Crystal & Case & Functional & Remark & Optical effective mass of electrons m*_opt [m0] & Unscreened plasma frequency [eV] \\
\hline
anatase-phase TiO2 (space group I41/amd) with 3.12% of the Ti atoms replaced by W (9.1×10²⁰ cm⁻³) & periodic array of neutral dopants, at the undoped r2SCAN lattice, no spin-orbit coupling & r2SCAN meta-GGA & the same calculation in HSE06 missed its lab check & 1.15 & 1.48 \\
InAlP2 (space group P-4m2) with 12.5% of the Al atoms replaced by Si (1.4×10²¹ cm⁻³) & ordered alloy, periodic array of neutral dopants, at the undoped r2SCAN lattice, no spin-orbit coupling & r2SCAN meta-GGA & the same calculation in HSE06 missed its lab check; the sampled k-points may miss some valleys & 0.472 & 1.99 \\
bulk ZnO (P63mc) in which phosphorus occupies 6.25% of the zinc positions (impurity density 2.6×10²¹ cm⁻³) & periodic array of neutral dopants, at the undoped r2SCAN lattice, site symmetry m, no spin-orbit coupling & HSE06 on r2SCAN geometries & this method missed its lab check & 0.601 & 2.46 \\
Se-doped InSb (F-43m, 9.0×10²⁰ cm⁻³, 6.25% of Sb sites substituted) & periodic array of neutral dopants, at the undoped r2SCAN+rVV10 lattice, no spin-orbit coupling & HSE06 on r2SCAN geometries & this method missed its lab check; the sampled k-points may miss some valleys & 0.213 & 2.41 \\